DFT results

HSE06 hybrid DFT gives TaNbCo2Si4 in P-4m2 a density of states within about 0.2 eV of the Fermi level of 0.498 states/eV per atom. DFT (PBEsol) predicts that Zn2GePbP4 in I-4 has an energy of formation of -0.1 eV/atom. DFT (PBEsol) predicts that PbSi2Ge3 in C2221 has an energy of formation of 0.1 eV/atom. HSE06 hybrid DFT gives MnFeCu2Te4 in P-42m a largest spin moment on one atom of 4.232 μB. SevenNet-0+D3(BJ) (machine-learned potential) predicts that Sr4TaSbN2O6 in Amm2, orthorhombic has an energy of formation of -2.3 eV/atom. r2SCAN meta-GGA gives Mg3Cu4Ga in I4/mmm a density of states within about 0.2 eV of the Fermi level of 0.211 states/eV per atom. DFT (PBEsol) predicts that Ag3PS4 in Pmn21 (-3.6% uniaxial strain along [010], other dimensions held) has a mean electron mass of 0.21 m_e. GFN1-xTB (tight binding) gives Nb7Cu in I4/mmm, tetragonal (under +1.8% shear between [001] and [100]) an energy relative to the unstrained cell of 0.886 meV/atom and a shear stress of 0.849 GPa. HSE06 hybrid DFT gives Pt2Pd3Si4 in P3m1 (at 2.5 GPa) a calculated band gap of 0.0 eV. B3LYP predicts that Cd4HgZnTe6 in P3m1 (+1% uniaxial strain along [0001]) has a calculated smallest direct gap of 1.344 eV. mBEEF gives HgAsSb in P3m1, trigonal (+2% (0001) biaxial strain) (remark: doubtful) an energy relative to the unstrained cell of 1.991 meV/atom. HSE06+D3 predicts that HgBrI in Cmc2_1, orthorhombic has an onset of strong absorption (10 per μm) of 4.053 eV, a reflectance at 589 nm of 12.21 %, a refractive index at 589 nm of 2.074, an extinction coefficient at 589 nm of 0.000, a refractive index at 193 nm of 2.178 and an extinction coefficient at 193 nm of 2.296. SOGGA gives Mg4La2NdAg4 in Immm, orthorhombic a net moment of 0.3 μB/atom. DFT (PBEsol) predicts that double perovskite LiBa2O6I has a longitudinal speed of sound in a polycrystal of 4.924 km/s, a transverse speed of sound in a polycrystal of 2.764 km/s and an elastic Debye temperature of 384.7 K. SOGGA predicts that PdNi6Ag3Sn2 in P-3m1 (remark: doubtful: it includes the strain energy of another functional's geometry) has an energy of formation of 0.0 eV/atom. DFT (PBEsol) gives Ce2Se2BrCl in P-4m2, tetragonal a lattice constant a of 4.323 Å, a lattice constant c of 7.785 Å, a density of 6.319 g/cm³, a mean distance to the nearest neighbour of 2.947 Å, a shortest distance from Se to its first shell of neighbours of 2.920 Å and a longest distance from Se to its first shell of neighbours of 3.775 Å.